Computed values

formula; symmetry; theory; remark; result
InP/InAsP (P fraction 0.875) heterojunction on InP(110); -; HSE06 + SOC; -; "CBO (InAs0.125P0.875 − InP) -0.0416 eV; VBO (InP − InAs0.125P0.875) -0.0986 eV; calculated energy gap of InP 1.38 eV; calculated energy gap of InAs0.125P0.875 1.24 eV"
I41/amd TiO2(101) on I41/a BaWO4(101); -; r2SCAN+rVV10; -; "interface separation energy 0.855 J/m^2; shortest nearest-neighbour distance across the interface 2.20 angstrom; interfacial dipole shift 2.74 eV"
HfSe2/In2Se3-oct bilayer; -; HSE06 with r2SCAN's spin-orbit shift; -; "calculated energy gap of In2Se3-oct 1.50 eV; calculated energy gap of HfSe2 1.13 eV"
ilmenite-type CuVO3; R-3; r2SCAN meta-GGA; -; "theoretical density 5.47 g/cc; energy relative to competing phases -4 meV atom⁻¹; cohesive energy 5.33 eV per atom"
P42/mnm TaO2(100) on Fd-3m MgAl2O4(111); -; r2SCAN+rVV10; this method failed a lab check: work of separation; interface separation energy 2.41 J/m^2
SrSn(010)/rhombohedral InSe(0001); -; r2SCAN+rVV10; -; "shortest nearest-neighbour distance across the interface 3.21 angstrom; interfacial dipole shift -1.85 eV"
WSi on amorphous ZrO2; -; r2SCAN with HSE06 band edges; "a learned potential made the glass; doubtful"; Schottky barrier Φ_p 3.82 eV
La2Hf2O7(110) covered by cubic ZnS(110); -; r2SCAN+rVV10 with HSE06 band edges; -; "VBO (ZnS − La2Hf2O7) 1.39 eV; CBO (ZnS − La2Hf2O7) -1.11 eV"
ZnSe(110)/Na2Se(110); -; r2SCAN+rVV10; -; "interface separation energy 0.479 J/m^2; shortest nearest-neighbour distance across the interface 2.48 angstrom; interfacial dipole shift 1.54 eV"
LiO(11-20)/cubic ZnS(110); -; r2SCAN+rVV10; -; "interface separation energy 0.781 J/m^2; shortest nearest-neighbour distance across the interface 2.10 angstrom; interfacial dipole shift -1.31 eV"
a-Ge0.6Sc0.4O1.8/GaN heterojunction; -; r2SCAN meta-GGA; a learned potential made the glass; "dielectric layer mass density 3.74 g/cc; ε_∞ of the gate dielectric 3.10"
LaOCl(001) covered by NaMgAs(001); -; r2SCAN+rVV10 with HSE06 band edges; -; "VBO (NaMgAs − LaOCl) 4.41 eV; CBO (NaMgAs − LaOCl) 0.563 eV"
Ti2InN(0001)/Si3Ge(112) [diamond structure (110)]; -; r2SCAN+rVV10; -; "shortest nearest-neighbour distance across the interface 2.43 angstrom; interfacial dipole shift 0.300 eV"
Fdd2 Sr3As4(010) on Pnma CsPbBr3(010); -; r2SCAN+rVV10; -; "interface separation energy 0.941 J/m^2; shortest nearest-neighbour distance across the interface 2.76 angstrom; interfacial dipole shift -1.32 eV"
Ag2BaSnSe4(010)/GaAs(111)B; -; r2SCAN+rVV10; -; "interface separation energy 1.06 J/m^2; shortest nearest-neighbour distance across the interface 2.37 angstrom; interfacial dipole shift 0.109 eV"
R-3m GeSb2Te4(0001) on C2/c GdNbO4(010); -; r2SCAN+rVV10; -; "interface separation energy 0.340 J/m^2; shortest nearest-neighbour distance across the interface 3.16 angstrom; interfacial dipole shift -0.191 eV"
tetragonal ZrO2(100) covered by Cu2ZnGeS4(110), coincidence cell 3; -; r2SCAN+rVV10 with HSE06 band edges; -; "VBO (Cu2ZnGeS4 − ZrO2) 2.05 eV; CBO (Cu2ZnGeS4 − ZrO2) -1.98 eV"
Ge(100) covered by ZnSb(100); -; r2SCAN+rVV10 with HSE06 band edges; -; VBO (ZnSb − Ge) -0.149 eV
hexagonal MoS2(0001) covered by RbI(100); -; r2SCAN+rVV10 with HSE06 band edges; -; "VBO (RbI − MoS2) -0.299 eV; CBO (RbI − MoS2) 2.86 eV"
BiCuS2(001)/Ba2TiO4(001); -; r2SCAN+rVV10; -; "interface separation energy 0.642 J/m^2; shortest nearest-neighbour distance across the interface 1.93 angstrom; interfacial dipole shift 1.49 eV"
Sr2SnS4(100)/Sb2Te3(0001); -; r2SCAN+rVV10; -; "interface separation energy 0.272 J/m^2; shortest nearest-neighbour distance across the interface 3.24 angstrom; interfacial dipole shift -0.269 eV"
TiTe2–1L-MoS2 interface; -; r2SCAN+rVV10; -; "work per unit area to rigidly separate the interface 0.276 J/m^2; interlayer distance 3.54 angstrom; work function Φ of the contact 5.03 eV; vacuum level change (sheet-covered minus bare surface) 0.0178 eV"
BaAu2P4(111) covered by Ta3N5(001); -; r2SCAN+rVV10 with HSE06 band edges; -; "VBO (Ta3N5 − BaAu2P4) -1.52 eV; CBO (Ta3N5 − BaAu2P4) -0.0541 eV"
SiC2N4(100)/Ga3PO7(11-20); -; r2SCAN+rVV10; -; shortest nearest-neighbour distance across the interface 1.66 angstrom